ordered Mg0.75Zn0.25O [Pm], Va_O (q = 0) (site 2 of 4), 32-atom supercell, elemental reference states / WC (remark: doubtful: it includes the strain energy of another functional's geometry) / formation energy 5.34 eV
LaYNb2O8 [C2], Va_Nb (q = 0) (site 2 of 2), periodic cell with 24 atoms / GGA-PBE / net μ_spin per cell 5 μ_B / highest spin magnetic moment among all atomic sites 0.985 μ_B
TiMoN2 [P-6m2] / GGA-PBE / density of electronic states g(E) within roughly 0.2 eV on either side of the Fermi level 0.340 states/eV per atom / mean Fermi speed 2.039 10⁵ m/s / GH 212.4 GPa / aggregate Young's modulus Y (VRH) 518.0 GPa / elastic stiffness constant C11 577.7 GPa / elastic stiffness constant C12 187.5 GPa
ZrTa4C5 [C2/m], O_i (q = 0), periodic cell with 30 atoms / r²SCAN / largest host-atom relaxation distance 0.351 Å
ordered Hf0.5Ti0.5O2 [P21/m] / WC / calculated lowest direct band-gap energy E_dir 3.353 eV
CsKO [F-43m], (110) face, d_slab = 7.0 Å / PBE+D3(BJ) / VBM depth below vacuum 2.25 eV
SnSTe [P3m1], 2D form, 5L / r²SCAN / density of electronic states g(E) within roughly 0.2 eV on either side of the Fermi level 0.235 states/eV per atom
Ru2P [Pnma], (010) face, d_slab = 5.8 Å / PET-OMAD-S (machine-learned potential) / γ_surf 2.36 J/m^2
galena (PbS) [Fm-3m], (001) surface, 14.8 Å film / GGA-PBEsol / mean NN distance 2.827 Å / extent of the slab's atomic coordinates along the surface normal 11.61 Å / smallest interatomic separation 2.787 Å
YSc2InN4 [I-4m2], Va_In (q = 0), periodic cell with 32 atoms / HSE / calculated maximum bandgap in the neighbourhood of the Fermi energy 0.604 eV / calculated highest occupied to lowest unoccupied eigenvalue gap 0.000 eV
HfSiO4 [P21/c] / rSCAN / calculated lowest direct band-gap energy E_dir 3.557 eV
ordered ZrGe0.5Si0.5S [P-4m2], Va_Ge (q = 0), 24-atom supercell, elemental reference states / GGA-PBEsol / formation energy 2.14 eV
Ca2Au2Pb [P4/mbm], Bi_Pb, on 1 of 6 sublattice sites / revPBE+D3(BJ) / density of electronic states g(E) within roughly 0.4 eV on either side of the Fermi level 0.429 states/eV per atom
ScNbCo2Sb2 [R3m], (11-20) face, d_slab = 6.3 Å / LDA / work function φ 4.37 eV
WMnCo2P2 [Pmn21], (100) face, d_slab = 7.1 Å / r²SCAN (remark: doubtful) / work function φ 4.69 eV
WMo2S6 [Cm], 2D form, 2L / PBE+D3(BJ) / cleaving energy 0.56 J/m^2
ZrGeTe4 [Cmc21], (110) face, d_slab = 11.5 Å / PET-OMat-S (machine-learned potential) / γ_surf 0.51 J/m^2
ordered PtS0.5Te0.5, Va_S (q = 0) in a sheet, periodic cell with 36 atoms / LDA / thickness excluding van der Waals radii 4.071 Å / avg. 1NN radial relaxation around the defect (+ outward, − inward) 0.173 Å / largest host-atom relaxation distance 0.173 Å
Ca3La3CdPb [R-3m] / GGA-PBEsol / volume per atom 31.3 Å³ per atom
W2MoGe2Si4 [Fmm2], (100) face, d_slab = 6.9 Å / GGA-PBEsol / calculated E_gap 0.00 eV
CsInO2 [P63/mmc] / GGA-PBEsol / lattice constant a 3.416 Å / unit cell dimension c 13.22 Å / density ρ 6.950 g/cm³ / mean NN distance 2.433 Å / smallest interatomic separation 2.256 Å
RuCo3Ni2 [P3m1], (11-20) face, d_slab = 3.8 Å / GGA-PBEsol / magnetic moment per atom 1.15 μ_B/atom
ZrSiC2 [P3m1], (11-20) face, d_slab = 4.9 Å / GGA-PBE (remark: doubtful: it includes the strain energy of another functional's geometry) / γ_surf 1.58 J/m^2
hcp Y, (10-10) face, d_slab = 6.2 Å / GGA-PBEsol / mean NN distance 3.345 Å / extent of the slab's atomic coordinates along the surface normal 3.997 Å / smallest interatomic separation 3.299 Å
LiF / GGA-PBEsol / calculated maximum bandgap in the neighbourhood of the Fermi energy 9.050 eV / calculated highest occupied to lowest unoccupied eigenvalue gap 9.050 eV [experiment: band gap = 13.6 eV (direct, at zone centre)]
InLiO [P4/mmm] / GGA-PBEsol / lattice constant a 2.982 Å / unit cell dimension c 4.447 Å
ordered Mg0.75Cd0.25Te [P-43m], Te_i (q = 0), 32-atom supercell, elemental reference states / MACE-MPA-0 (machine-learned potential) / formation energy 1.60 eV
W3MoSe8 [P-6m2], Cr substituting for W (site 2 of 2), 1 in 9 / GGA-PBEsol (remark: doubtful: it includes the strain energy of another functional's geometry) / substitutional energy 0.32 eV
delta′-NbN, Ti_Nb, x_Ti = 25% / LDA (VWN) / density of electronic states g(E) within roughly 0.4 eV on either side of the Fermi level 0.321 states/eV per atom
InGaAlP3 [Imm2], (010) face, d_slab = 7.9 Å / GGA-PBEsol / mean NN distance 2.373 Å / extent of the slab's atomic coordinates along the surface normal 6.472 Å / smallest interatomic separation 2.329 Å
D88 Mo5Si3, Cr_Mo (15-fold site), on 1 of 20 sublattice sites / GGA-PBE / lattice constant a 7.287 Å / unit cell dimension c 5.069 Å / average bond length at the dopant site (15 nearest neighbors) 2.925 Å / per-atom volume change ΔV/V0 -0.310 %
GaTe, Te_Ga (q = 0) in a sheet, tellurium-rich, 36 atoms/cell / PBE+D3 (remark: doubtful: it includes the strain energy of another functional's geometry) / formation energy 1.74 eV